Crystal  Space group  Case  Functional  Remark  Result
NiSi  P6_3/mmc  -  LDA  -  density of states within about 0.2 eV of the Fermi level 0.424 states/eV per atom; mean Fermi velocity 7.333 10⁵ m/s
LuPt2Al3  P6/mmm  -  r2SCAN  -  density of states within about 0.2 eV of the Fermi level 0.368 states/eV per atom; Drude plasma energy (mean over directions) 5.279 eV; Drude plasma energy (in the basal plane) 4.979 eV; Drude plasma energy (along c) 5.834 eV; resistivity times mean free path, ρλ (mean over directions) 13.68 10⁻¹⁶ Ω m²; resistivity times mean free path, ρλ (in the basal plane) 13.49 10⁻¹⁶ Ω m²
Ti2PtLiIn2  P-6m2  keeping the Ti2PtPdIn2 lattice  rSCAN  -  density of states within about 0.2 eV of the Fermi level 0.766 states/eV per atom
MgLaCu2  Fm-3m  +3.6% biaxial strain in the (111) plane  r2SCAN  -  density of states within about 0.2 eV of the Fermi level 0.703 states/eV per atom; mean Fermi velocity 4.280 10⁵ m/s; mean in-plane stress, positive in tension 2.630 GPa
NbFe5  F-43m  at 6 GPa  optB86b-vdW  -  density of states within about 0.2 eV of the Fermi level 1.207 states/eV per atom; spin polarisation near the Fermi level -41.24 %; largest spin moment on one atom 2.595 μB
Cu2VTeS3  Cm  +1.5% biaxial (001) strain at constant perpendicular cell length  rVV10  -  density of states within about 0.2 eV of the Fermi level 0.605 states/eV per atom; energy relative to the unstrained cell 2.908 meV/atom; mean in-plane stress, positive in tension 1.317 GPa
SrTiPd2Al  I-4m2  -  MS1  -  density of states within about 0.2 eV of the Fermi level 1.109 states/eV per atom
Ga4N3As  Pmm2  -  TPSS  -  density of states within about 0.2 eV of the Fermi level 0.076 states/eV per atom
Ca2CuO3  Immm  (100) in-plane biaxial strain of -1%  MS0  -  density of states within about 0.2 eV of the Fermi level 0.112 states/eV per atom
AlCu  P6/mmm  -1.2% uniaxial deformation along [1-100]  LDA  -  density of states within about 0.2 eV of the Fermi level 0.293 states/eV per atom; energy relative to the unstrained cell 0.944 meV/atom; uniaxial stress, positive in tension -1.786 GPa
MoRu3  Pmm2  -  HISS  -  density of states within about 0.2 eV of the Fermi level 0.670 states/eV per atom; mean Fermi velocity 5.815 10⁵ m/s
Nb2PtS4Se2  P3m1  -  GFN1-xTB (tight binding)  -  density of states within about 0.2 eV of the Fermi level 1.037 states/eV per atom
LaMg  Cmcm  keeping the LaIn lattice  PBEsol  -  density of states within about 0.2 eV of the Fermi level 2.102 states/eV per atom; mean Fermi velocity 1.988 10⁵ m/s; Drude plasma energy (mean over directions) 3.111 eV; resistivity times mean free path, ρλ (mean over directions) 12.50 10⁻¹⁶ Ω m²
TiAgAl  Immm  -  SCAN  -  density of states within about 0.2 eV of the Fermi level 0.873 states/eV per atom
Pd3Au  I4/mmm  -  r2SCAN+D3(BJ)  -  density of states within about 0.2 eV of the Fermi level 1.487 states/eV per atom; mean Fermi velocity 2.508 10⁵ m/s
Au6BSn2  Fm-3m  keeping the Ni6BSn2 lattice  HSE06  doubtful  density of states within about 0.2 eV of the Fermi level 0.286 states/eV per atom
InNiF6  R-3  +1.5% uniaxial deformation along [0001]  N12  -  density of states within about 0.2 eV of the Fermi level 0.521 states/eV per atom; spin polarisation near the Fermi level 100 %; largest spin moment on one atom 0.791 μB
Zr2GaS4  P2/m  -  PBEsol  -  density of states within about 0.2 eV of the Fermi level 0.319 states/eV per atom; shear modulus (Hill average) 24.16 GPa; Young's modulus (Hill average) 59.95 GPa; Poisson's ratio (Hill average) 0.241; longitudinal speed of sound in a polycrystal 4.224 km/s; transverse speed of sound in a polycrystal 2.468 km/s
ScInZr2B4  Cmmm  -  rMS-RPBEl  -  density of states within about 0.2 eV of the Fermi level 0.618 states/eV per atom
Hf2InN  R-3m  -  AM05  -  density of states within about 0.2 eV of the Fermi level 0.373 states/eV per atom; mean Fermi velocity 4.421 10⁵ m/s; energy relative to the P63/mmc structure 38.04 meV/atom
YAgAu2  P4/mmm  -  TM  -  density of states within about 0.2 eV of the Fermi level 0.596 states/eV per atom; mean Fermi velocity 5.906 10⁵ m/s
TiFe2Cr  P4/mmm  -  PBEsol  -  density of states within about 0.2 eV of the Fermi level 1.167 states/eV per atom; mean Fermi velocity 1.903 10⁵ m/s; spin polarisation near the Fermi level 67.83 %; shear modulus (Hill average) 71.81 GPa; Young's modulus (Hill average) 194.7 GPa; elastic constant C11 331.2 GPa
Ta2Si  I4/mcm  -  r2SCAN-L  -  density of states within about 0.2 eV of the Fermi level 0.542 states/eV per atom
L12 NbIr3  -  +1% uniaxial deformation along [111]  LDA  -  density of states within about 0.2 eV of the Fermi level 0.411 states/eV per atom; mean Fermi velocity 5.988 10⁵ m/s
HfTiSi  P4/nmm  -  r2SCAN+SOC  -  density of states within about 0.2 eV of the Fermi level 0.794 states/eV per atom
Hf2BSe  R3m  -  optB88-vdW  -  density of states within about 0.2 eV of the Fermi level 0.423 states/eV per atom; mean Fermi velocity 4.173 10⁵ m/s
MgY3N  Pm-3m  (001) in-plane biaxial strain of -1.5%  PBEsol  doubtful: the average over energy may be far from the value at the Fermi level itself, and can even change the other way  density of states within about 0.2 eV of the Fermi level 1.027 states/eV per atom
AuPd  Pmmn  keeping the AuCu lattice  LDA  -  density of states within about 0.2 eV of the Fermi level 0.718 states/eV per atom; mean Fermi velocity 4.344 10⁵ m/s
ScGe2  Cmcm  +3.6% uniaxial strain along [001], other dimensions held  MS1  -  density of states within about 0.2 eV of the Fermi level 0.380 states/eV per atom
Mo2Zn  P-3m1  -  vdW-DF2  -  density of states within about 0.2 eV of the Fermi level 0.410 states/eV per atom; mean Fermi velocity 5.595 10⁵ m/s
HgSnSe  Cmme  1.5 GPa  AM05  -  density of states within about 0.2 eV of the Fermi level 0.135 states/eV per atom
Mo2TaSi3  Amm2  -  LDA  -  density of states within about 0.2 eV of the Fermi level 0.522 states/eV per atom